Calculated properties

GaPSe<sub>2</sub>Te<sub>2</sub> (space group P1, no. 1) was studied in HISS, where its calculated band gap equals 1.67 eV. Within WC, CTi<sub>3</sub> (space group Cmmm, no. 65) is found to have a density of states within about 0.2 eV of the Fermi level of 0.742 states/eV per atom and a mean Fermi velocity of 2.738 10⁵ m/s. quaternary Heusler CoMnNiSn (+0.5% isotropic strain within the (001) plane) was studied in GGA-PBEsol, where its lowest optical phonon at the zone centre (negative if imaginary) equals 178.9 cm⁻¹. SrNiZnAl2 (space group I4mm) (on the lattice of SrPtZnAl2) was studied in r²SCAN (remark: without LO-TO splitting), where its highest zone-center phonon equals 269 cm-1. Within rVV10, I<sub>6</sub>Na<sub>2</sub>Pt (space group R-3, no. 148) (uniaxially strained by -1.5% along [11-20]) is found to have an energy relative to the unstrained cell of 0.472 meV/atom and a uniaxial stress, positive in tension of -0.287 GPa. Within HSE06, Bi<sub>2</sub>Hf<sub>3</sub>P<sub>2</sub>Ti (space group P3m1, no. 156) is found to have a formation energy of -0.92 eV/atom. Within r2SCAN+SOC, SSe<sub>3</sub>SnTa (space group P3m1, no. 156) (remark: doubtful: it includes the strain energy of another functional's geometry) is found to have a formation energy of -0.53 eV/atom. Within HSE06, CdMgSSe (space group P3m1, no. 156) (+1% isotropic strain within the (0001) plane) is found to have a calculated smallest direct gap of 2.284 eV. VNb5N6 (space group R32) was studied in SevenNet-l3i5 (machine-learned potential), where its lowest optical phonon at the zone centre (negative if imaginary) equals 134.7 cm⁻¹. Within HSE06, Ag<sub>3</sub>Mg<sub>4</sub>PtSb<sub>4</sub> (space group P-43m, no. 215) is found to have a density of states within about 0.4 eV of the Fermi level of 0.150 states/eV per atom. Within HSEsol+SOC, NbO<sub>4</sub>Y (space group P2/c, no. 13) is found to have a calculated smallest direct gap of 5.295 eV. Measurements on NbO4Y (C2/c) find a band gap of 4.1 eV. AlAuTiZn (space group F-43m, no. 216) was studied in GGA-PBEsol, where its density of states within about 0.2 eV of the Fermi level equals 0.928 states/eV per atom, its mean Fermi velocity equals 2.335 10⁵ m/s, its shear modulus (Hill average) equals 18.31 GPa, its Young's modulus (Hill average) equals 52.54 GPa, its elastic constant C11 equals 136.9 GPa and its elastic constant C12 equals 133.1 GPa.